Computed values

With r²SCAN, we obtain for Li4FeNbPo2O12 in No. 1 a net magnetization of 0.00 μ_B/atom. Calculations on Mn15Co4Ga in No. 123 with r²SCAN yield a net magnetization of 1.16 μ_B/atom. Calculations on Rb5AmO4 in No. 59 with r2SCAN+rVV10 yield a net magnetization of 0.00 μ_B/atom. Calculations on Rb2HgPdF6 in No. 225 with r²SCAN yield a net magnetization of 0.00 μ_B/atom. Calculations on Ti6IrPd in No. 200 with r²SCAN yield a net magnetization of 0.11 μ_B/atom. Calculations on MnPt5Cu2 in No. 139 with r²SCAN yield a net magnetization of 0.68 μ_B/atom. With r²SCAN, we obtain for MgCoRhGa in No. 216 a net magnetization of 0.00 μ_B/atom. With r²SCAN, we obtain for Y5Rh2Zn in No. 140 a net magnetization of 0.04 μ_B/atom.